DFT results

crystal & system & theory & remark & result \\
\hline
gas-phase reaction HfCpCl3 + HOSiH2OSiH2OH → Hf(OSiH2OSiH2OH)CpCl2 + HCl & second reactant: a molecular model of a pair of neighbouring silanols; surface modeled: silica & PBE0-D3(BJ)//ωB97X-D3(BJ) & not checked against measurements & molar reaction enthalpy ΔrH at T = 298 K -14.9 kJ mol⁻¹ \\
gas-phase reaction Si(NMe2)3(O2CH) → SiH(NMe2)3 + CO2 & - & r2SCAN-D4//PBE0-D3(BJ) & not checked against measurements & ΔH(298 K) of reaction 87.7 kJ mol⁻¹ \\
gas-phase reaction Cu(acac)2 → Cu(CH3C(O)CHCO)(acac) + CH3 & acac: acetylacetonate & optB88-vdW//PBE0-D3(BJ) & not checked against measurements & enthalpy change for the reaction at 298 K 272.9 kJ mol⁻¹ \\
gas-phase reaction Y(OiPr)3 → YH(OiPr)2 + Me2CO & - & r2SCAN-D4//PBE0-D3(BJ) & not checked against measurements & ΔH(298 K) of reaction 229.9 kJ mol⁻¹ \\
gas-phase reaction InH2(OEt) → InH + EtOH & - & ωB97M(2)//PBE0-D3(BJ) & not checked against measurements & ΔH(298 K) of reaction 43.6 kJ mol⁻¹ \\
gas-phase reaction Al(CH3)BrCl → Al(CH3)Cl + Br & - & optB88-vdW//PBE0-D3(BJ) & not checked against measurements & enthalpy change for the reaction at 298 K 405.8 kJ mol⁻¹ \\
the gas-phase reaction Ir(allyl)(CO)2 + H2 → IrH(CO)2 + propene & - & ωB97M(2)//PBE0-D3(BJ) & not checked against measurements & ΔH(298 K) of reaction 143.5 kJ mol⁻¹ \\
the gas-phase reaction Al(nPr)3 → AlH(nPr)2 + propene & - & ωB97M-V//PBE0-D3(BJ) & not checked against measurements & ΔH(298 K) of reaction 114.2 kJ mol⁻¹; ΔG (298 K, 1 bar) 61 kJ mol⁻¹; ΔG (500 K, 1 bar) 22 kJ mol⁻¹; ΔG (700 K, 1 bar) -17 kJ mol⁻¹ \\
gas-phase reaction MoF6 + HI → MoF5I + HF & - & ωB97M-V//ωB97X-D3(BJ) & this method missed its lab check on transition metals' reaction enthalpies & molar reaction enthalpy ΔrH at T = 298 K 52.2 kJ mol⁻¹; Gibbs free energy of reaction at 100 °C and 1 bar 47.7 kJ mol⁻¹; Gibbs free energy of reaction at 200 °C and 1 bar 46.8 kJ mol⁻¹; Gibbs free energy of reaction at 300 °C and 1 bar 45.9 kJ mol⁻¹; Gibbs free energy of reaction at 400 °C and 1 bar 45.0 kJ mol⁻¹ \\
silyl-transfer reaction GaF3 + SiH4 → Ga(SiH3)F2 + HF in the gas phase & - & PW6B95-D3(BJ)//ωB97X-D3(BJ) & not checked against measurements & molar reaction enthalpy ΔrH at T = 298 K 26.6 kJ mol⁻¹ \\
metathesis reaction NbBr5 + Zn(C2H5)2 → Nb(C2H5)Br4 + Zn(C2H5)Br in the gas phase & - & r2SCAN-D4//ωB97X-D3(BJ) & not checked against measurements & molar reaction enthalpy ΔrH at T = 298 K -60.3 kJ mol⁻¹ \\
gas-phase reaction HiPr-amd → CH3CH(CH3)NC(CH3)NC(CH3)CH3 + H2 & HiPr-amd: N,N'-diisopropylacetamidine & r2SCAN-D4//PBE0-D3(BJ) & not checked against measurements & enthalpy change for the reaction at 298 K 98.9 kJ mol⁻¹ \\
gas-phase reaction La(OEt)3 + NH3 → La(NH2)(OEt)2 + EtOH & - & ωB97M(2)//PBE0-D3(BJ) & not checked against measurements & ΔH(298 K) of reaction 88.5 kJ mol⁻¹ \\
metathesis reaction TaBr5 + SiH2Cl2 → TaBr4Cl + SiH2BrCl in the gas phase & - & PW6B95-D3(BJ)//ωB97X-D3(BJ) & not checked against measurements & molar reaction enthalpy ΔrH at T = 298 K 3.6 kJ mol⁻¹ \\
gas-phase reaction AlF2I → AlFI + F & - & ωB97M(2)//PBE0-D3(BJ) & not checked against measurements & enthalpy change for the reaction at 298 K 629.2 kJ mol⁻¹ \\
gas-phase reaction CoO → Co + O & - & rev-vdW-DF2//PBE0-D3(BJ) & not checked against measurements & enthalpy change for the reaction at 298 K 489.7 kJ mol⁻¹ \\
gas-phase reaction SiCl(CH3)3 + Si(CH3)(OSiH3)3 → Si(CH3)4 + SiCl(OSiH3)3 & second reactant: a molecular model of a methyl; surface modeled: a low-k organosilicate & CCSD(T)//ωB97X-D3(BJ) & not checked against measurements & molar reaction enthalpy ΔrH at T = 298 K 18.9 kJ mol⁻¹ \\
gas-phase reaction Al(dmap)Cl2 → Al(CH3)Cl2 + CH3N(CH3)CH2CHO & dmap: 1-dimethylamino-2-propoxide & r2SCAN+rVV10//PBE0-D3(BJ) & not checked against measurements & enthalpy change for the reaction at 298 K 305.9 kJ mol⁻¹ \\
gas-phase silylation Ir(MeCp)(cod) + SiH4 → Ir(SiH3)(cod) + MeCpH & MeCpH: 1-methylcyclopentadiene, cod: 1,5-cyclooctadiene & ωB97M-V//ωB97X-D3(BJ) & not checked against measurements & molar reaction enthalpy ΔrH at T = 298 K 209.3 kJ mol⁻¹; Gibbs free energy of reaction at 100 °C and 1 bar 185.2 kJ mol⁻¹; Gibbs free energy of reaction at 200 °C and 1 bar 178.5 kJ mol⁻¹; Gibbs free energy of reaction at 300 °C and 1 bar 171.9 kJ mol⁻¹; Gibbs free energy of reaction at 400 °C and 1 bar 165.2 kJ mol⁻¹ \\
silyl-transfer reaction SiH2Cl2 + SiH4 → SiH3SiHCl2 + H2 in the gas phase & - & r2SCAN-D4//ωB97X-D3(BJ) & not checked against measurements & molar reaction enthalpy ΔrH at T = 298 K 7.6 kJ mol⁻¹ \\
gas-phase abstraction Cu(iPr-amd) + Cl → Cu(CH3CH(CH3)NC(CH3)NC(CH3)CH3) + HCl & iPr-amd: N,N'-diisopropylacetamidinate & r2SCAN-D4//ωB97X-D3(BJ) & the same calculation in ωB97M-V missed its lab check on transition metals' reaction enthalpies & molar reaction enthalpy ΔrH at T = 298 K -136.5 kJ mol⁻¹ \\
the gas-phase reaction SiBr4 + H2S → SiBr3(SH) + HBr & - & PBE0-D3(BJ) & not checked against measurements & ΔH(298 K) of reaction 23.2 kJ mol⁻¹; reaction entropy at 298 K and 1 bar 15 J/(mol K) \\
gas-phase reaction SiEtF3 → SiHF3 + C2H4 & - & ωB97M(2)//PBE0-D3(BJ) & not checked against measurements & ΔH(298 K) of reaction 143.8 kJ mol⁻¹ \\
gas-phase reaction Rh(hfac)(CO)2 → Rh(hfac)(CO) + CO & hfac: hexafluoroacetylacetonate & optB88-vdW//PBE0-D3(BJ) & not checked against measurements & enthalpy change for the reaction at 298 K 226.5 kJ mol⁻¹ \\